First-principles data

With r2SCAN, we obtain for the V-Cr-Pd compound VCr2Pd9 [P4/mmm] a formation energy of -0.20 eV/atom.
With r2SCAN, we obtain for the barium ruthenium oxide BaRu2O6 [Pbam] a formation energy of -1.60 eV/atom.
With r2SCAN+rVV10, we obtain for KCa2PuBr8 [P2/m] a formation energy of -2.08 eV/atom.
With r2SCAN+rVV10, we obtain for the cesium rubidium lithium arsenide CsRbLi4As2 [Pmm2] a formation energy of -0.71 eV/atom.
With r2SCAN+rVV10, we obtain for the cesium rhodium neptunium sulfide Cs2Rh2NpS6 [C2/m] a formation energy of -1.22 eV/atom.
Calculations on Sr3GeP4 [Pnma] with r2SCAN+rVV10 yield a formation energy of -0.97 eV/atom.
Calculations on the thallium strontium actinium sulfide TlSr2AcS4 [P2/m] with r2SCAN+rVV10 yield a formation energy of -2.06 eV/atom.
With r2SCAN, we obtain for SrLa2P2N6 [P-1] a formation energy of -1.18 eV/atom.
Calculations on Cs2PtTeO6 [P-3m1] with r2SCAN yield a formation energy of -1.29 eV/atom.
Calculations on the calcium magnesium rhodium oxide Ca2MgRhO6 [C2/m] with r2SCAN yield a formation energy of -2.18 eV/atom.
With r2SCAN+U, we obtain for MgCo2Mn2O8 [Imm2] a formation energy of -1.79 eV/atom.
With r2SCAN+U, we obtain for K5Ce2(SO4)6·H2O [Cc] a formation energy of -2.16 eV/atom.